Calculated properties

compound & case & theory & remark & result \\
\hline
atomic H adsorbed on Mo(110) precovered with 8.0 O per nm² & 1.12 nm² cell & rev-vdW-DF2 & this method missed its lab check on clean surfaces & H2(g)-referenced formation energy -0.45 eV; adsorption energy difference from the bare surface (positive if weaker) 0.25 eV \\
interstitial O in amorphous In-Ga-Zn oxide (In:Ga:Zn = 1:1:2) & at a site where it rests at charge 0 as a peroxide ion, with O bonded to Ga at 1.96 Å, Zn at 2.06 Å, and O bonded to Ga at 1.88 Å, Zn at 1.93 Å, Fermi level at the conduction band minimum, against ½O2 & HISS & a learned potential made the glass; not checked against measurements, and a related check on crystals missed; a single hole may be bound too weakly; one site in one model & formation energy in charge state -1 -0.34 eV \\
W(C2H5)Cl4_ads on tungsten (110) & - & optB88-vdW//rev-vdW-DF2 & the same calculation in rev-vdW-DF2 missed its lab check; some starts fell apart, so it may be short-lived & formation energy taking W(s), CH4(g), HCl(g) and H2(g) as the reference states -4.45 eV \\
NHN_ads on copper (111) & - & rev-vdW-DF2 & this method missed its lab check & formation energy relative to NH3(g) and H2(g) 2.86 eV \\
SiH2Cl on Si-terminated C54 TiSi2(111) with preadsorbed CH3CH(CH3)O (4.4 nm⁻²) & 1.36 nm² cell & optB88-vdW//rev-vdW-DF2 & the same calculation in rev-vdW-DF2 missed its lab check on clean surfaces; the surface itself rearranges; the layer has a lower arrangement that the search missed; the search may have missed a lower arrangement of the layer & ΔE_form with SiH4, HCl and H2 gases as the energy reference -0.14 eV; adsorption energy difference from the bare surface (positive if weaker) 1.20 eV \\
an O vacancy near the interface of amorphous HfO2 on amorphous In2O3 & 3.0 Å into the amorphous HfO2 from interface 2, at a site bonded to 3 Hf, Fermi level at the VBM of amorphous In2O3, against O2 molecules & HSE06 & one site in one model; a lower structure may be missing; not checked against measurements & defect formation energy in charge state +2 -1.79 eV \\
fluorine substituting for oxygen in amorphous InGaZnO4 generated with a cooling rate of 3 K/ps & mean over sites, Fermi level at the conduction band minimum, against ½F2 and ½O2 & HISS & a learned potential made the glass; not checked against measurements; some sites trap no further electrons & formation energy in charge state +1 -0.36 eV \\
near-interface oxygen vacancy in a-Al2O3/a-InGaZn4O7 & 2.6 Å into the amorphous InGaZn4O7 from interface 2, at a site bonded to 3 In, Fermi level at the VBM of amorphous InGaZn4O7, against O2 molecules & HSE06 & one site in one model; not converged with the cell's size; a lower structure may be missing; not checked against measurements & defect formation energy in charge state +2 -1.26 eV \\
AlH(CH3) adsorbed on Al-terminated θ-CuAl2(001) precovered with 15.7 Al per nm² & 1.46 nm² cell & rev-vdW-DF2 & this method missed its lab check on clean surfaces & formation energy using bulk aluminum and the gas-phase CH4 molecule as references 0.17 eV; adsorption energy difference from the bare surface (positive if weaker) 0.17 eV \\
an interstitial H2 molecule in amorphous In-Ga-Zn oxide (In:Ga:Zn = 1:2:1) & mean over sites beside voids, Fermi level at the conduction band minimum, against H2 gas & r2SCAN & a learned potential made the glass; not checked against measurements & defect formation energy (DFE) for q = 0, H2 in molecular form 0.10 eV \\
cyclo[C(CHC)CHCHCHCH] adsorbed on Rh(111) precovered with 4.0 CO per nm² & 1.01 nm² cell & r2SCAN+rVV10//rev-vdW-DF2 & the same calculation in rev-vdW-DF2 missed its lab check on clean surfaces; the slab's lower magnetic state isn't used & formation energy relative to CH4(g) and H2(g) 6.54 eV; adsorption energy difference from the bare surface (positive if weaker) -0.18 eV \\
amorphous indium gallium oxide (In:Ga = 1:5 in atomic ratio) with interstitial oxygen & at a site where it rests at charge 0 as a peroxide ion, with O bonded to Ga at 1.97 Å, Ga at 2.01 Å, and O bonded to Ga at 1.92 Å, Ga at 2.02 Å, Fermi level at the conduction band minimum, against ½O2 & HISS & a learned potential made the glass; not checked against measurements, and a related check on crystals missed; a single hole may be bound too weakly; one site in one model & formation energy in charge state -1 0.04 eV \\
single F-for-O substitution in an amorphous oxide with cation composition In:Ga:Zn = 5:1:6 & at an O site originally bonded to Ga at 1.82 Å, In at 2.15 Å, In at 2.16 Å, Fermi level at the conduction band minimum, against ½F2 and ½O2 & DD-PBE0 & a learned potential made the glass; not checked against measurements; one site in one model; may include the glass's own relaxation & formation energy in charge state +1 -0.65 eV; formation energy in charge state -1 1.49 eV \\
F_O defect in a-In-Ga-O (In/Ga = 1/1) & at an O site originally bonded to Ga at 1.83 Å, In at 2.09 Å, In at 2.10 Å, Fermi level at the conduction band minimum, against ½F2 and ½O2 & HSE06 (relaxed in HSE06) & a learned potential made the glass; not checked against measurements; one site in one model; the ion has left its site, so it's more like an interstitial near a neutral vacancy & formation energy in charge state -1 0.70 eV \\
cyclic adsorbate cyclo[C(CH2CH3)CH2CH2CHCH] on a Ru(10-11) slab & - & r2SCAN+rVV10//rev-vdW-DF2 & the same calculation in rev-vdW-DF2 missed its lab check & formation energy relative to CH4(g) and H2(g) 4.62 eV \\
Co(CH3CH(CH2)NC(CH3)NCH(CH3)CH3) surface species on the (0001) facet of Co & - & r2SCAN+rVV10//rev-vdW-DF2 & the same calculation in rev-vdW-DF2 missed its lab check; its magnetic state may differ from rev-vdW-DF2's & formation energy taking Co(s), CH4(g), NH3(g) and H2(g) as the reference states 7.29 eV \\
Al(C2H5)(MeCp) adsorbed on Al/Sc-terminated Al3Sc(111) & - & optB88-vdW//rev-vdW-DF2 & the same calculation in rev-vdW-DF2 missed its lab check & formation energy relative to Al(s), CH4(g) and H2(g) 6.24 eV \\
Ir(C2H4)(acac) adsorbed on Ir(111) & acac: acetylacetonate & rev-vdW-DF2 & this method missed its lab check & formation energy taking Ir(s), CH4(g), H2O(g) and H2(g) as the reference states 6.31 eV \\
O2 as a molecular interstitial in an amorphous In2O3 matrix & at a site beside a void where it rests at charge 0 as a triplet O2 molecule, with O bonded to In at 2.62 Å, In at 2.64 Å, and O bonded to no metal, Fermi level at the conduction band minimum, against O2 gas & HSE06 & a learned potential made the glass; not checked against measurements, and a related check on crystals missed; without dispersion; one site in one model & formation energy in charge state 0 1.43 eV; formation energy in charge state -1 1.00 eV; formation energy in charge state -2 1.03 eV \\
Ti(C6H6) adsorbed on Al-terminated Al3Ti(110) & - & RPBE//rev-vdW-DF2 & the same calculation in rev-vdW-DF2 missed its lab check & formation energy relative to Ti(s), CH4(g) and H2(g) 6.22 eV \\
N_O defect in a-In-Ga-O (In/Ga = 1/2) & at an O site originally bonded to Ga at 1.84 Å, In at 2.11 Å, In at 2.19 Å, Fermi level at the conduction band minimum, against ½N2 and ½O2 & HISS & a learned potential made the glass; not checked against measurements, and a related check on crystals missed; one site in one model & formation energy in charge state -1 3.34 eV \\
Al/Ir-terminated IrAl(110) with adsorbed CH3C(CH2)CH2 & - & optB88-vdW//rev-vdW-DF2 & the same calculation in rev-vdW-DF2 missed its lab check & formation energy relative to CH4(g) and H2(g) 2.53 eV \\
CH2COH_ads on nickel (111) & - & rev-vdW-DF2 & this method missed its lab check & ΔE_form with CH4, H2O and H2 gases as the energy reference 2.31 eV \\
N_O defect in a-In-Zn-O (In/Zn = 1/5) & at an O site originally bonded to Zn at 1.96 Å, Zn at 1.98 Å, Zn at 2.00 Å, In at 2.23 Å, Fermi level at the conduction band minimum, against ½N2 and ½O2 & r2SCAN & a learned potential made the glass; not checked against measurements, and a related check on crystals missed; a single hole may be bound too weakly; one site in one model & formation energy in charge state 0 4.48 eV \\